Simulation summary

WNiP2 (P63/mmc)
functional: DFT (r2SCAN)
shear modulus: 122 GPa
Young's modulus: 304 GPa